DFT results

compound & space group & system & theory & result \\
\hline
BaPtSn & P-6m2 & wavelength: 532, thickness: 10 & DFT (PBEsol) & CIELAB chroma C*$_{ab}$ 15; integrated solar absorptance A$_{sol}$ of an optically flat surface 44 %; luminous transmittance in daylight (10 nm film) 54 %; width of the energy window where the principal components of Re ε differ in sign 0.00 eV; ΔR between polarizations at 532 nm 33 points \\
La$_{2}$YBi$_{3}$Te$_{2}$ & I4/mmm, No. 139 & wavelength: 633, thickness: 10 & DFT (r2SCAN) & CIELAB chroma C*$_{ab}$ 11; integrated solar absorptance A$_{sol}$ of an optically flat surface 52 %; luminous transmittance T$_{lum}$ at a film thickness of 10 nm 32 %; width of the energy window where the principal components of Re ε differ in sign 1.02 eV \\
Pd2Cu2Zn3Sn & R-3m & wavelength: 800, thickness: 10 & DFT (PBEsol) & CIELAB chroma C*$_{ab}$ 11; integrated solar absorptance A$_{sol}$ of an optically flat surface 27 %; luminous transmittance in daylight (10 nm film) 45 %; width of the energy window where the principal components of Re ε differ in sign 0.00 eV; ΔR between polarizations at 800 nm 5 points \\
PdAu$_{2}$Cd & P4/mmm, No. 123 & wavelength: 633, thickness: 10 & DFT (r2SCAN) & CIELAB chroma C*$_{ab}$ 9; integrated solar absorptance A$_{sol}$ of an optically flat surface 32 %; luminous transmittance in daylight (10 nm film) 31 %; width of the energy window where the principal components of Re ε differ in sign 0.00 eV; ΔR between polarizations at 633 nm 1 points; mean absorption cross section per unit volume of a small sphere in water at wavelengths from 400 to 700 nm 20.3 μm² per μm³ \\
BaPtBi & P-6m2, No. 187 & wavelength: 633, thickness: 10 & DFT (PBEsol) & CIELAB chroma C*$_{ab}$ 15; integrated solar absorptance A$_{sol}$ of an optically flat surface 53 %; luminous transmittance in daylight (10 nm film) 48 %; width of the energy window where the principal components of Re ε differ in sign 0.00 eV; ΔR between polarizations at 633 nm 31 points; mean absorption cross section per unit volume of a small sphere in water at wavelengths from 400 to 700 nm 19.8 μm² per μm³ \\
LaAgBi2 & P4/nmm & wavelength: 633, thickness: 10 & DFT (r2SCAN) & CIELAB chroma C*$_{ab}$ 1; integrated solar absorptance A$_{sol}$ of an optically flat surface 46 %; luminous transmittance T$_{lum}$ at a film thickness of 10 nm 22 %; width of the energy window where the principal components of Re ε differ in sign 0.65 eV \\
SrZn$_{4}$Al & Cmmm, No. 65 & wavelength: 532, thickness: 10 & DFT (PBEsol) & CIELAB chroma C*$_{ab}$ 2; integrated solar absorptance A$_{sol}$ of an optically flat surface 31 %; luminous transmittance in daylight (10 nm film) 14 %; width of the energy window where the principal components of Re ε differ in sign 0.00 eV; ΔR between polarizations at 532 nm 7 points \\
Rh$_{3}$Pt$_{4}$Cu$_{2}$ & P-3m1, No. 164 & wavelength: 633, thickness: 10 & DFT (PBEsol) & CIELAB chroma C*$_{ab}$ 2; integrated solar absorptance A$_{sol}$ of an optically flat surface 20 %; luminous transmittance in daylight (10 nm film) 16 %; width of the energy window where the principal components of Re ε differ in sign 0.00 eV; ΔR between polarizations at 633 nm 6 points; mean absorption cross section per unit volume of a small sphere in water at wavelengths from 400 to 700 nm 10.0 μm² per μm³ \\
Pd$_{8}$Pt$_{11}$Zn$_{5}$ & P4/mmm, No. 123 & - & DFT (r2SCAN) & CIELAB chroma C*$_{ab}$ 6; CIELAB red–green component 0.00; CIELAB b* 6; lowest principal plasma energy 2.84 eV; integrated solar absorptance A$_{sol}$ of an optically flat surface 28 %; luminous transmittance in daylight (10 nm film) 23 % \\
Sc2SeI2 & P-3m1 & wavelength: 633, thickness: 10 & DFT (r2SCAN) & CIELAB chroma C*$_{ab}$ 36; integrated solar absorptance A$_{sol}$ of an optically flat surface 61 %; luminous transmittance in daylight (10 nm film) 61 %; width of the energy window where the principal components of Re ε differ in sign 0.73 eV; ΔR between polarizations at 633 nm 17 points \\
ZrCl$_{3}$ & P6$_{3}$/mcm, No. 193 & - & r²SCAN+D4 & CIELAB chroma C*$_{ab}$ 44; CIELAB L* 60; CIELAB red–green component 2; CIELAB b* 44; reflectivity at 633 nm 36 %; integrated solar absorptance A$_{sol}$ of an optically flat surface 69 % \\
SrCa3Pd & Pm-3m & wavelength: 633, thickness: 10 & DFT (PBEsol) & CIELAB chroma C*$_{ab}$ 18; integrated solar absorptance A$_{sol}$ of an optically flat surface 35 %; luminous transmittance in daylight (10 nm film) 54 %; width of the energy window where the principal components of Re ε differ in sign 0.00 eV; ΔR between polarizations at 633 nm 0 points; mean absorption cross section per unit volume of a small sphere in water at wavelengths from 400 to 700 nm 54.3 μm² per μm³ \\